Calculated properties

TmCr₄Al₈ [I4/mmm], (101) surface plane, TmCr₂Al₂ termination above Al by r²SCAN -> work function 4.0 eV